{"compound": "[Hf(H3SiO4)2(OH)2(H2O)2](aq)", "system": "octahedral, singlet, ligand bound by 2 O, protonated at O ×6; ligand, in any protonation state: silicate", "method": "B3LYP-D4/C-PCM with no outer waters", "minimum bond distance r(Hf–O_lig) [Å]": 2.033, "longest bond length from Hf to the ligand's O [Å]": 2.068, "min. bond length (Hf-OH) [Å]": 2.014, "largest Hf–O(hydroxido) bond distance [Å]": 2.038, "Hf–OH₂ distance [Å]": 2.300}